Simulation summary

Within HSE06-D3(BJ)//r2SCAN+rVV10, the reaction SiH3CH3(g) → SiH2CH3* + H* (dissociative adsorption; SiH2CH3 goes to the Si atom and H to the Ga atom) at the two atoms of one dimer (bare Si and bare Ga) on unpassivated, adsorbate-free Si(001) surface, 2×1 (surface cell area 2.36 nm²) (remark: r2SCAN+rVV10 missed its lab check on barriers; a lower path may exist) is found to have an Ea from the adsorbed state of 0.76 eV, a ΔE‡ measured from the infinitely separated reactants of 0.08 eV, a reverse activation barrier Ea(rev) of 1.55 eV and an overall energy barrier (largest rise from any state to a later one) of 0.76 eV.
a pair of neutral Ca and In atoms in vacuum (b = 0 trajectory on the lowest electronic state found, as a function of relative translational energy) was studied in scalar-relativistic LDA (remark: not checked against measurements), where its closest-approach distance at 1 eV equals 2.225 Å, its closest-approach distance at 3 eV equals 2.023 Å, its closest-approach distance at 10 eV equals 1.720 Å, its closest-approach distance at 30 eV equals 1.420 Å, its closest-approach distance at 100 eV equals 1.100 Å and its closest-approach distance at 300 eV equals 0.832 Å.
The reaction AsH3(g) + CH3* → AsH2* + CH4(g) (exchange with a surface group; the molecule's H atom bonds to the surface group's C atom, and the rest of the molecule stays on the surface) at a surface Ga atom on otherwise bare GaAs(110) (adjacent As-H group, surface supercell of 1.35 nm²) was studied in r2SCAN+rVV10, where its transition-state interatomic distance of the H–C bond made in the reaction equals 1.53 Å, its TS bond length of the As–H bond that is cleaved equals 1.82 Å, its TS bond length of the Ga–C bond that is cleaved equals 2.17 Å and its lower bound on the imaginary frequency of the transition state equals 1204 1/cm.
Within transition-state theory on ωB97M-V//r2SCAN+rVV10, HfCl4 adsorbed on a full inhibitor layer of 1,2,4-triazole (bound by triazole + NH2* → C2H2N3* + NH3; 3.4 per nm²) on a-Si3N4 surface bearing 4.3 NH2 groups and 4.3 NH groups per nm² (surface cell area 1.16 nm², p = 10 Pa) (remark: not checked against measurements; one patch of a glass that a learned potential made; the slab has a lower form; with estimated vibrations) is found to have a log₁₀ of the equilibrium fractional surface coverage of the undissociated molecule at 250 °C, reactions excluded of 0.0.